HSE03 gives Zr4SeS3 (#5) (remark: doubtful: it includes the strain energy of another functional's geometry) an excess enthalpy over a mechanical mixture of I41md ZrS and I41md ZrSe of 17.08 meV per atom.
GGA-PBEsol predicts that Ti13Mo13Si2C24 (#146) (close dopant pair) (remark: doubtful: the cells may differ in a second way, such as a distortion that only some of them made, so their differences needn't come from the stated change) has an electronic density of states near the Fermi level (within about 0.4 eV) of 0.135 states/eV per atom.
WC gives the (010) face of tellurium (#19) (12.7-Å-thick slab) an E_vac − E_VBM of 4.6 eV. Experiment gives Te (P3121) an ionisation energy of 4.9 eV (photoemission threshold).
HISS gives the (100) face of Rb2CuAuCl2Br4 (#139) (14.8-Å-thick slab) an electron affinity (EA) of 5.5 eV.
GGA-PBEsol gives the (110) face of Ti4RuPd (#123) (4.3-Å-thick slab) a work function of 4.3 eV.
r²SCAN+SOC predicts that a neutral W-on-Mo antisite (next to 1 Mo and 7 W) in TaW8Mo3 (C2/m) (36-atom cell) has an electronic density of states near the Fermi level (within about 0.4 eV) of 0.416 states/eV per atom.
r²SCAN+SOC predicts that Cl replacing S in PdPt3S4 (#84) (on 1 of 16 sublattice sites) (remark: doubtful: it includes the strain energy of another functional's geometry) has an energy of substitution of 1.4 eV.
PBEsol+DMFT gives TiTaIn2 (#123) a maximum PM-phase persistent d-shell moment of 0.426 μB, a maximum instantaneous local moment of a d shell of 1.690 μB and a m*/m_band of 1.317.
HSE gives Y2Sc4Al3InN10 (#12) a theoretical bandgap energy of 2.1 eV.
HISS gives a sheet of Pd5SnSe2 a theoretical occupied-unoccupied gap of 0.000 eV.
AM05 predicts that the (110) face of TiCoNiCu (#99) (8.4-Å-thick slab) has an electronic density of states near the Fermi level (within about 0.2 eV) of 0.845 states/eV per atom, a degree of spin polarisation around E_F of -19.24 % and a largest atomic spin magnetic moment of 0.358 μB.
WC predicts that lead(II) chromate (#88) has a theoretical bandgap energy of 1.9 eV. Experiment gives PbCrO4 (P21/c) a band gap of 2.3 eV.
r²SCAN+rVV10 predicts that the (010) face of FeCo5Al6 (#65) (6.0-Å-thick slab) has a γ_surf of 2.6 J m-2.
LDA+U gives cubic perovskite BaFeO3 an electronic density of states near the Fermi level (within about 0.4 eV) of 0.473 states/eV per atom, a degree of spin polarisation around E_F of 18.60 % and a largest atomic spin magnetic moment of 3.906 μB.
HISS+SOC predicts that the (010) surface of SrCuBiSe3 (P21/m) (8.2 Å film) has a theoretical bandgap energy of 1.7 eV.
vdW-DF3-opt2 gives Cs2InBr5 (#123) a volume per atom of 40 Å^3/atom.
HSE12s predicts that the (001) surface of Ag4Al3 (C2/m) (13.0 Å film) has a work function of 3.9 eV.
HSE gives a neutral Tl-on-Os antisite defect in OsTlO3 (#148) (cell size N_atoms = 40) (remark: doubtful) a theoretical largest E_g near the Fermi energy of 0.476 eV.
BEEF-vdW gives vanadium replacing Ru in B2 ruthenium monoaluminide (#221) (on 1 of 16 sublattice sites) (remark: doubtful: it includes the strain energy of another functional's geometry) an energy of substitution of 0.7 eV.
AM05 predicts that TiMnO4 (#119) has a theoretical occupied-unoccupied gap of 0.023 eV.
r²SCAN predicts that the (110) face of CsCl-type TiRu (10.8-Å-thick slab) has a γ_surf of 2.8 J m-2.
HSE03 predicts that the (010) surface of BeZnTe2 (Pmc21) (7.1 Å film) has a theoretical E_g (direct) of 2.738 eV.
HSE gives C replacing N in Zr3AlN2 (#194) (on 1 of 12 sublattice sites) an energy of substitution of 1.6 eV.
GAM predicts that a slab model of the (11-20) surface of RuCo2PtAl4 (~8 Å thick ({110} of the parent cubic lattice), outermost Al replaced by Ga) (remark: doubtful) has an electronic density of states near the Fermi level (within about 0.2 eV) of 0.609 states/eV per atom.
r²SCAN+rVV10 predicts that Cl replacing O in antiperovskite Ba3SnO (on 1 of 8 sublattice sites) (remark: doubtful: it includes the strain energy of another functional's geometry) has an energy of substitution of 2.4 eV.
TM predicts that Lu replacing Sc in Sc2RuNi (#225) (on 1 of 16 sublattice sites) (remark: doubtful: it includes the strain energy of another functional's geometry) has an energy of substitution of 0.2 eV.
r²SCAN+rVV10 gives Mn replacing Na in Na4TcO5 (#79) (on 1 of 12 sublattice sites) (remark: doubtful: the cells may be in different spin or electronic states, so their differences needn't come from the stated change) an electronic density of states near the Fermi level (within about 0.4 eV) of 0.172 states/eV per atom.
HSE gives the (100) surface of Cu2GeSSe2 (Cmc21) (17.3 Å film) a theoretical bandgap energy of 1.4 eV.
HSE predicts that GaAl2As3 (#6) has a theoretical largest E_g near the Fermi energy of 2.090 eV and a theoretical occupied-unoccupied gap of 2.090 eV.
HSE gives Ti3CrC4 (R-3m) an electronic density of states near the Fermi level (within about 0.4 eV) of 0.201 states/eV per atom, a degree of spin polarisation around E_F of 50.89 % and a largest atomic spin magnetic moment of 2.180 μB.
OFR2 gives La5B2N4O2 (#2) an electronic density of states near the Fermi level (within about 0.4 eV) of 0.253 states/eV per atom.
r²SCAN predicts that TaW2ReSe8 (#25) has a degree of spin polarisation around E_F of 6.56 % and a largest atomic spin magnetic moment of 0.444 μB.